Simulation summary

## WMoS3Te [Cm], nanosheet, 2-layer
r2SCAN+D3(BJ) results
mean distance to the closest neighbouring atom: 2.452 Å
vertical distance between the top and bottom atoms: 10.10 Å
average layer-to-layer distance: 6.610 Å

## A15 V3Ni
vdW-DF3-opt2 results
DOS near E_F (about ±0.4 eV): 1.353 states/eV per atom

## TaWMoSi6 (110) [I4mm], 4.5-Å-thick slab
DFT (PBEsol) results
vacuum work function: 4.50 eV

## InAl4P3Sb2 [R3m]
optB88-vdW results
calculated width of the largest electronic gap close to E_F: 0.496 eV
calculated gap between the highest occupied and lowest unoccupied levels: 0.496 eV

## YFeF6 [C2/m], sheet, 1 layer
r2SCAN+rVV10 results
EA: 5.97 eV

## L12 Pd3Sn [Pm-3m]
MS1 results
calculated gap between the highest occupied and lowest unoccupied levels: 0.000 eV

## Ba2PdPH [P21/m], (010) surface, 8.8 Å film
MS2 results
VBM depth below vacuum: 2.58 eV

## Zn2TiO4 [P4322], Cu substituting for Zn (6-fold site), 1 in 8
hybrid DFT (HSE06) results
a: 6.011 Å
c: 8.368 Å
mean dopant–neighbour distance over the 6 closest atoms: 2.107 Å
ΔV_atom/V_atom: -0.217 %

## ZrPd2Sn [Fm-3m]
DFT-LDA results
DOS near E_F (about ±0.4 eV): 0.469 states/eV per atom

## Y3AlO [Pm-3m], neutral antisite aluminum on the yttrium sublattice, 40 atoms per supercell
vdW-DF3-opt2 results
DOS near E_F (about ±0.4 eV): 0.576 states/eV per atom

## Mg3Y2Cu [R-3m], Ag substituting for Cu, 1 in 4
DFT (r2SCAN) results
DOS near E_F (about ±0.4 eV): 0.821 states/eV per atom

## Fe3PdPtNi2 [P-1]
EAM (force field) results
G_H: 45.23 GPa
Hill Young's modulus E_H: 124.2 GPa
highest Γ-point phonon frequency of the simulation cell: 269.5 cm-1
mixing enthalpy with respect to C2/m Fe3Pt2Ni2 and C2/m Fe3Pd2Ni2: 14.85 meV/atom
Poisson's ratio (Voigt–Reuss–Hill average): 0.372
polycrystalline P-wave velocity: 4.397 km/s

## MAX-phase Cr2AlC
hybrid DFT (HSE06) results
DOS near E_F (about ±0.4 eV): 0.362 states/eV per atom

## GaP (100) [P42/mnm], 13.3-Å-thick slab
DFT (r2SCAN) results
calculated smallest valence-to-conduction band gap at the same k-point: 1.760 eV
measured: bulk GaP (zincblende, F-43m): smallest direct gap 2.8 eV (0 K)

## ScHfCu, (100) surface slab, ≈8 Å thick, Cu → Ni substitution at the outermost Cu sites
DFT (PBEsol) results
DOS near E_F (about ±0.2 eV): 1.260 states/eV per atom
spin polarization near the Fermi level: 5.57 %
maximum spin magnetic moment on a single atom: 0.204 μ_B

## BaCd [Pm-3m]
DFT (PBEsol) results
calculated VBM–CBM gap: 0.00 eV

## Hf3Ti2C2N3 (010) [Imm2], 8.9-Å-thick slab
HSE12 results
vacuum work function: 2.55 eV

## Ta4NbFe [C2/m]
hybrid DFT (HSE06) results
calculated VBM–CBM gap: 0.00 eV

## BeZnS2 (010) [Pmc21], 12.5-Å-thick slab
DFT (r2SCAN) results
EA: 2.65 eV

## Ni2AuCuSn4 [P-3m1], (10-10) surface, 3.5 Å film
DFT (PBEsol) results
DOS near E_F (about ±0.2 eV): 0.625 states/eV per atom

## AgGaTe2 [I-42d], indium substitutional on gallium, substitution level 1/8
DFT (PBEsol) results
substitutional energy: 0.07 eV

## La2YPt4Ga3 [C222], neutral antisite yttrium on the lanthanum sublattice, 30 atoms per supercell
DFT (PBEsol) results
average outward displacement of the defect's nearest neighbors: -0.019 Å
largest displacement of a host atom: 0.087 Å

## VWCr2 [Fm-3m], neutral vanadium vacancy, 32 atoms per supercell
DFT (PBEsol) results
DOS near E_F (about ±0.4 eV): 0.820 states/eV per atom

## CsMnCrF6 [P312]
rSCAN results
maximum spin magnetic moment on a single atom: 4.608 μ_B

## Ca6ZnGa [I4/mmm]
DFT (PBEsol) results
remark: without LO-TO splitting
highest phonon wavenumber at q = 0 (without LO–TO splitting): 184 cm-1

## Zr6MnS2 [P31m], neutral S vacancy, 27-atom cell, from the pure elements
DFT (PBEsol) results
E_form: 4.62 eV

## Cu7Al3 [C2/m]
DFT (PBEsol) results
DOS near E_F (about ±0.2 eV): 0.266 states/eV per atom
G_H: 48.17 GPa
Hill Young's modulus E_H: 130.4 GPa
Poisson's ratio (Voigt–Reuss–Hill average): 0.353
polycrystalline P-wave velocity: 5.439 km/s
transverse acoustic velocity v_T in polycrystalline form: 2.590 km/s

## Fe3Ga2 [R-3m], (11-20) surface, 4.0 Å film
vdW-DF-cx results
vacuum work function: 4.41 eV

## AgZnPO4 [I-4], (100) surface, 7.7 Å film
hybrid DFT (HSE06) results
EA: 4.10 eV

## NiAl5 [P4/mmm], (110) surface, 3.9 Å film
r2SCAN+rVV10 results
surface formation energy: 1.49 J/m^2

## hexagonal Cr2N, titanium substitutional on chromium, substitution level 1/18
optB88-vdW results
DOS near E_F (about ±0.4 eV): 1.076 states/eV per atom

## NaNiO2 (100) [Pmmn], 5.6-Å-thick slab
DFT (PBEsol) results
surface formation energy: 2.14 J/m^2